Calculated properties

AgCu<sub>2</sub>Ni<sub>3</sub>Sn<sub>2</sub> (#6) / DFT (PBEsol) / atomic volume 13.7 Å³ per atom
AsGaMg (#5) / MACE-MPA-0 (machine-learned potential) (remark: doubtful) / atomic volume 23.3 Å³ per atom
MnFe3Pt (Fmm2) / DFT (PBEsol) (remark: doubtful: the cells may differ in a second way, such as a distortion that only some of them made, so their differences needn't come from the stated change) / atomic volume 12.2 Å³ per atom
CaPd3Al2 (P6/mmm) / DFT (PBEsol) / atomic volume 17.4 Å³ per atom
LaNiCuSi2 (I-4m2) / DFT (r2SCAN) / atomic volume 16.6 Å³ per atom
BInNP (#8) / DFT (r2SCAN) / atomic volume 15.8 Å³ per atom
Ba<sub>2</sub>CaO<sub>3</sub> (#71) / DFT (PBEsol) / atomic volume 18.2 Å³ per atom
Co<sub>4</sub>RuZr<sub>5</sub> (#123) / DFT (PBEsol) / atomic volume 15.7 Å³ per atom
AsSeTa (#71) / DFT (r2SCAN) / atomic volume 18.9 Å³ per atom
Al<sub>3</sub>Au<sub>3</sub>S<sub>5</sub>Se (#8) / PBEsol+D3(BJ) / atomic volume 19.0 Å³ per atom
Mn6CN2 (P-31m, trigonal) / MACE-MPA-0 (machine-learned potential) / atomic volume 9.6 Å³ per atom
AlO<sub>4</sub>V (#12) / PET-MAD-S 1.6 (machine-learned potential) / atomic volume 10.6 Å³ per atom